First-principles data

Calculations on Ti2PtAl in I4/mmm, #139 with r²SCAN yield a heat of formation of -0.70 eV per atom.
Calculations on BiCd2SbO6 in R3, #146 with r2SCANh yield a calculated energy band gap of 3.26 eV.